N dangling bond (backed by two Si) near the interface of nitrided SiO2 on Si0.75Ge0.25(110) strained to Si, within Si0.75Ge0.25, 0.2 Å from interface no. 2 | HSE06 (remark: one site in one model; the defect moves or rebonds away from this site; this method failed its lab check on Si and SiC) | thermodynamic charge-state transition energy (+1/0) from the valence band top of Si0.75Ge0.25 0.35 eV